Computed values

Q: What does DFT (r2SCAN) give for Ga2O3 (#12) (isostructural with β-Ga2O3, cell edges b < c < a, β = 104°, stretched by the same strain in all directions within (010), free to relax perpendicular to that plane)?
A: The biaxial modulus in the linear elastic regime is 371 GPa.

Task: estimate the DD-RSH-CAM result for the point defect B_i in Si2CN4 (#41) (remark: a lower state may be missing; this method missed its lab check).
Answer: ε(−/2−) − E_v 5.48 eV and E_c − ε(−/2−) 1.99 eV

Task: estimate the LAK ΔSCF on r²SCAN geometries result for the O atom (of those within 4 Å) whose 1s level changes most at an O vacancy (charge +2) in amorphous 1:1:4 indium-gallium-zinc oxide (remark: not checked against measurements; a learned potential made the glass; some sites include a lasting rearrangement of the glass).
Answer: site-to-site variation (1σ) in the O 1s core-level shift across 16 sites 0.45 eV

Q: What does r²SCAN-D4//ωB97X-D3(BJ) give for gaseous Al(SH)3 (name: tris(sulfanyl)aluminium) (remark: not checked against measurements)?
A: The IP_vert is 9.41 eV, the adiabatic ionization energy is 9.23 eV, the adiabatic electron affinity is 0.94 eV and the vertical detachment energy of the anion is 2.09 eV.

Q: What does r²SCAN+rVV10 give for the reaction [C4H10O3Si]H* + HfCl4 → [C4H10O3Si]HfCl3* + HCl at a full inhibitor layer of butyltrihydroxysilane (bound by Si(nBu)(OH)3 + NH2* → SiC4H11O3* + NH3; 3.4 per nm²) on amorphous Si3N4 with surface densities of 4.3 NH2 and 4.3 NH per nm² (1.16 nm² periodic slab model) (remark: not checked against measurements; its edge-sharing tetrahedra may be unusually reactive; one patch of a glass that a learned potential made; the slab has a lower form)?
A: The reaction energy from the separated reactants to the separated products is -0.61 eV.

Task: estimate the r²SCAN+rVV10//rev-vdW-DF2 result for layer of I adatoms on the (111) surface of NiSi with mixed Ni-Si termination (periodic surface cell of 1.16 square nanometres) (remark: not checked against measurements).
Answer: average formation energy per adsorbate with respect to I2 gas, 6.0 adsorbates/nm² -1.47 eV, average formation energy per adsorbate with respect to I2 gas, 6.9 adsorbates/nm² -1.35 eV and average formation energy per adsorbate with respect to I2 gas, 7.8 adsorbates/nm² -1.22 eV

Task: estimate the harmonic transition-state theory on r²SCAN+rVV10//rev-vdW-DF2 result for the reaction CH3C(O)CHC(CH)O* → CH3C(O)CHC(C)O* + H* on Si-terminated CoSi2(111) (remark: the same calculation in rev-vdW-DF2 missed its lab check on barriers; the surface itself rearranges).
Answer: log10(k_1/s⁻¹), forward step, T = 200 °C 2.4, log10(k_1/s⁻¹), forward step, T = 300 °C 4.3, log10(k_1/s⁻¹), forward step, T = 400 °C 5.7 and log10(k_rev/s⁻¹) at 300 °C, per site at unit coverages 4.9

Task: estimate the r²SCAN-D4//ωB97X-D3(BJ) result for the gas-phase dissociation InMe2(CH2SiMe3) → InMe(CH2SiMe3) + CH3 (remark: not checked against measurements).
Answer: D_0 2.41 eV

Q: What does DFT (r2SCAN) give for In substituting for Zn at the (111) coherent twin boundary in ZnTe (#216) (rotational twin, defect charge q = +1)?
A: The indium Bader net charge at the nearest site to the fault plane is 0.84 e, the d_NN(In), site closest to fault plane is 2.8 Å, the indium Bader net charge away from the fault (bulk-like site) is 0.84 e and the d_NN(In) far from the fault is 2.797 Å.

Task: estimate the rev-vdW-DF2 on r²SCAN+rVV10 geometries result for one Ar atom in hydrogenated a-SiC containing 42 atom % H (Si40C44H60 supercell) (energetically preferred site in one glass model, centered 2.3 Å from the nearest atom of the unperturbed network, closest approach Ar–H at 2.39 Å) (remark: not checked against measurements; the glass is a bond-switching model).
Answer: incorporation energy relative to the isolated gas species (negative if bound) 0.12 eV

Task: estimate the PBEsol ΔSCF on r²SCAN+rVV10 geometries result for a Cl atom (bonded to Al, and to Hf of the surface) of intact adsorbed AlMe2Cl on clean monoclinic HfO2(-111) slab (adsorbed at a surface density of 0.76 × 10¹⁴ per cm²) (remark: its lab check passed, but had no case like this).
Answer: chlorine 2p3/2 ionisation energy referred to the adsorbate-free surface's vacuum level after calibration against a single measured line 204.30 eV

Task: estimate the rev-vdW-DF2 result for pseudomorphic Co/Pt(110) (remark: the same calculation in r2SCAN+rVV10 missed its lab check on wetting; a layer relaxed to another structure in this method).
Answer: layer-resolved formation energy per atom, ML 2, relative to unstrained bulk metal 0.72 eV

Task: estimate the r²SCAN + T-matrix and Boltzmann transport result for the point defect Ta_B in zinc-blende BP (neutral defect with 2 unpaired electrons, concentration 1 × 10²⁰ cm⁻³) (remark: this method missed its lab check; leaves out scattering by the defect's spin or reorientation).
Answer: average inverse phonon lifetime due to defects at 1.5 THz 2.6 ns⁻¹, average inverse phonon lifetime due to defects at 2 THz 23 ns⁻¹, average inverse phonon lifetime due to defects at 3 THz 230 ns⁻¹, average inverse phonon lifetime due to defects at 4 THz 46 ns⁻¹, average inverse phonon lifetime due to defects at 6 THz 130 ns⁻¹ and average inverse phonon lifetime due to defects at 8 THz 190 ns⁻¹

Q: What does DD-r²SCAN give for the B_Si–Te_Si complex in diamond cubic Si (#227) (ground-state configuration in each charge state)?
A: The lowest principal elastic dipole moment at charge 0 (positive sign: defect expands the lattice) is -3.5 eV, the middle principal value of the elastic dipole tensor P_ij at q = 0 (positive = expands the crystal) is -3.5 eV and the maximum eigenvalue of the elastic dipole tensor P_ij for q = 0 (positive = expansive) is -1.4 eV.

Q: What does HISS give for interstitial Si in α-quartz SiO2 (P3221) (net spin 1 μB at charge +3 and 0 μB at charge +2) (remark: one charge is never the lowest (negative U); an unsure charge correction; this method missed its lab check)?
A: The ε(3+/2+) − E_v is 2.12 eV and the E_c − ε(3+/2+) is 6.85 eV.

Task: estimate the rev-vdW-DF2 result for *RuCl2(CO)2 → *RuCl2(CO) + *CO on the Al-terminated (100) facet of RuAl.
Answer: Ru-C bond length in the transition state (breaking bond) 3.13 Å, abs(ν_imag) at the TS, rigid slab 102 cm⁻¹, q_ads(TS), net Bader charge -3.11 e and zero-point energy correction to the forward activation energy -0.05 eV